Calculated properties

With DFT (PBE), we obtain for Sc₂O₂Te (I4/mmm, #139) a mass density of 5.045 g cm⁻³, a mean nearest-neighbour (NN) spacing of 2.342 angstrom, a lattice parameter a of 3.726 angstrom, a length of lattice vector c of 11.83 angstrom and an average of the 22 shortest interatomic distances from the Te site of 3.505 angstrom. With DFT (PBE), we obtain for Ge₃P₄ (P6₃/m, #176) a mass density of 3.352 g cm⁻³, a mean nearest-neighbour (NN) spacing of 2.366 angstrom, a lattice parameter a of 10.05 angstrom, a length of lattice vector c of 3.874 angstrom and an average of the 3 shortest interatomic distances from the P site of 2.381 angstrom. As measured, TiSeTe (CdI2 type, P-3m1) has a density of 5.79 g/cm³ (X-ray diffraction). Calculations on TiSeTe (P-6m2, #187) with rev-vdW-DF2 yield a mass density of 5.775 g cm⁻³, a mean nearest-neighbour (NN) spacing of 2.685 angstrom, a lattice parameter a of 3.581 angstrom, a length of lattice vector c of 13.17 angstrom and an average of the 6 shortest interatomic distances from the Ti site of 2.685 angstrom. Calculations on TiZr₃Se₈ (Pmm2, #25) with DFT (r2SCAN) yield a mass density of 4.785 g cm⁻³, a mean nearest-neighbour (NN) spacing of 2.569 angstrom, a lattice parameter a of 3.755 angstrom, a b-axis length of 10.57 angstrom, a length of lattice vector c of 8.332 angstrom and a d_avg (Se site to first-shell neighbours) of 2.893 angstrom. With DFT (LDA), we obtain for GaAlO₃ (R3c, #161) a mass density of 5.438 g cm⁻³, a mean nearest-neighbour (NN) spacing of 1.866 angstrom, a lattice parameter a of 4.840 angstrom, a length of lattice vector c of 13.07 angstrom and an average of the 6 shortest interatomic distances from the Ga site of 1.983 angstrom. Measurements on Na2Te (Fm-3m) find a density of 2.9 g/cm³ and a = 7.329 Å (antifluorite). With DFT (PBE), we obtain for disodium telluride (Na₂Te) (Fm-3m, #225) a mass density of 2.934 g cm⁻³, a mean nearest-neighbour (NN) spacing of 3.172 angstrom, a lattice parameter a of 7.325 angstrom and a minimum Na–neighbor distance d_min of 3.172 angstrom. In the lab, unstrained PbTe (Fm-3m) shows a density of 8.16 g/cm³ (300 K). With DFT (PBEsol), we obtain for altaite (lead(II) telluride) ((001) biaxial strain, ε = +0.5%) a mass density of 8.233 g cm⁻³, a mean nearest-neighbour (NN) spacing of 3.221 angstrom, a shortest Te–neighbor distance in the first coordination shell of 3.221 angstrom, a longest Te–X distance (X = first-shell neighbor) of 3.238 angstrom and a strain component in the direction normal to (001) of -0.038 %. Calculations on B₃N₂Sb (P31m, #157) with rev-vdW-DF2 yield a mass density of 3.660 g cm⁻³, a mean nearest-neighbour (NN) spacing of 1.602 angstrom, a lattice parameter a of 4.621 angstrom, a length of lattice vector c of 4.470 angstrom and an average of the 4 shortest interatomic distances from the Sb site of 2.469 angstrom.